* Na3CuTa4O12 (R3): HSE06 calculated band gap with spin-orbit coupling 2.38 eV